First-principles data

Within LAK on r2SCAN geometries, a Zn atom (bonded to 3 O and 1 H; to 4 O without the defect; 1.72 Å from the defect) at an O vacancy holding one H (charge +1; as H on metal; the missing O was bonded to 1 Ga and 3 Zn; nearest metals Ga at 1.7 Å, Zn at 2.0 Å, Zn at 2.3 Å, Zn at 2.4 Å and Zn at 3.4 Å) in Ga-Zn-O in the amorphous phase (Ga:Zn at. ratio 1:5) (remark: such values missed their lab check; a learned potential made the glass) is found to have a nuclear quadrupole coupling constant C_Q of ⁶⁷Zn of -17.5 MHz.